{"formula": "lanthanum diselenide (LaSe2)", "sg": "P4/nmm", "xc": "r2SCAN", "lowest plasma energy Ep over electric-field directions [eV]": 0.17, "second-largest principal plasma energy ħω_p as a fraction of the largest": 1, "flat-surface absorptance averaged over the solar spectrum [%]": 50, "plasmonic figure of merit −ε′/ε″ at 1064 nm": 4.99, "R(1064 nm) [%]": 71, "difference in %R between polarizations (λ = 1064 nm) [points]": 69}
{"formula": "rocksalt carborundum", "case": "wavelength: 633, thickness: 10", "xc": "r2SCAN", "lowest plasma energy Ep over electric-field directions [eV]": 2.77, "second-largest principal plasma energy ħω_p as a fraction of the largest": 1, "width of the transparency window above the lowest plasmon [eV]": 2.56, "R(633 nm) [%]": 24, "plasmonic figure of merit −ε′/ε″ at 633 nm": 0.00, "CIELAB L*": 58}
{"formula": "YMg2Zr5CN7", "sg": "I4mm", "xc": "r2SCAN", "lowest plasma energy Ep over electric-field directions [eV]": 4.58, "second-largest principal plasma energy ħω_p as a fraction of the largest": 1, "flat-surface absorptance averaged over the solar spectrum [%]": 55, "daylight transmittance at a film thickness of 200 nm [%]": 22, "plasmonic figure of merit −ε′/ε″ at 555 nm": 0.00, "R(555 nm) [%]": 13}
{"formula": "Mg3ScO4", "sg": "Pm-3m", "xc": "r2SCAN", "lowest plasma energy Ep over electric-field directions [eV]": 4.00, "second-largest principal plasma energy ħω_p as a fraction of the largest": 1, "flat-surface absorptance averaged over the solar spectrum [%]": 36, "daylight transmittance at a film thickness of 10 nm [%]": 97, "plasmonic figure of merit −ε′/ε″ at 633 nm": 4.15, "R(633 nm) [%]": 79}
{"formula": "Cs2Au", "sg": "Pbcn", "case": "wavelength: 1550, thickness: 10", "xc": "r2SCAN", "lowest plasma energy Ep over electric-field directions [eV]": 0.95, "second-largest principal plasma energy ħω_p as a fraction of the largest": 0.80, "width of the transparency window above the lowest plasmon [eV]": 0.00, "R(1550 nm) [%]": 39, "plasmonic figure of merit −ε′/ε″ at 1550 nm": 0.02, "CIELAB L*": 46}
{"formula": "Ca2RhO4", "sg": "Cmce", "xc": "r2SCAN", "lowest plasma energy Ep over electric-field directions [eV]": 0.25, "second-largest principal plasma energy ħω_p as a fraction of the largest": 1, "flat-surface absorptance averaged over the solar spectrum [%]": 72, "daylight transmittance at a film thickness of 10 nm [%]": 54, "plasmonic figure of merit −ε′/ε″ at 633 nm": 0.00, "R(633 nm) [%]": 25}
{"formula": "Sc3PS2", "sg": "Immm", "xc": "r2SCAN", "lowest plasma energy Ep over electric-field directions [eV]": 4.37, "second-largest principal plasma energy ħω_p as a fraction of the largest": 0.91, "flat-surface absorptance averaged over the solar spectrum [%]": 46, "daylight transmittance at a film thickness of 10 nm [%]": 76, "plasmonic figure of merit −ε′/ε″ at 633 nm": 0.00, "R(633 nm) [%]": 20}
{"formula": "Sc4Si7", "sg": "P-6m2", "case": "wavelength: 633, thickness: 10", "xc": "PBEsol", "lowest plasma energy Ep over electric-field directions [eV]": 2.61, "second-largest principal plasma energy ħω_p as a fraction of the largest": 1, "R(633 nm) [%]": 60, "plasmonic figure of merit −ε′/ε″ at 633 nm": 0.04, "CIELAB L*": 82, "red–green coordinate a*": 0.00}
{"formula": "LiMg4Cd2Ga", "sg": "I4/mcm", "xc": "r2SCAN", "lowest plasma energy Ep over electric-field directions [eV]": 4.95, "second-largest principal plasma energy ħω_p as a fraction of the largest": 0.76}
{"formula": "Ca2LuS3", "sg": "P-3m1", "xc": "r2SCAN", "lowest plasma energy Ep over electric-field directions [eV]": 1.82, "second-largest principal plasma energy ħω_p as a fraction of the largest": 1, "flat-surface absorptance averaged over the solar spectrum [%]": 56, "daylight transmittance at a film thickness of 10 nm [%]": 93, "plasmonic figure of merit −ε′/ε″ at 633 nm": 0.30, "R(633 nm) [%]": 22}
{"formula": "LiMg2SbP", "sg": "Cmcm", "xc": "r2SCAN", "lowest plasma energy Ep over electric-field directions [eV]": 0.13, "second-largest principal plasma energy ħω_p as a fraction of the largest": 0.47, "flat-surface absorptance averaged over the solar spectrum [%]": 59, "plasmonic figure of merit −ε′/ε″ at 1064 nm": 3.71, "R(1064 nm) [%]": 41, "difference in %R between polarizations (λ = 1064 nm) [points]": 93}
{"formula": "In7Se2S7", "sg": "P3m1", "xc": "r2SCAN+rVV10", "lowest plasma energy Ep over electric-field directions [eV]": 0.32, "second-largest principal plasma energy ħω_p as a fraction of the largest": 1, "flat-surface absorptance averaged over the solar spectrum [%]": 73, "daylight transmittance at a film thickness of 200 nm [%]": 23, "plasmonic figure of merit −ε′/ε″ at 555 nm": 0.00, "R(555 nm) [%]": 22}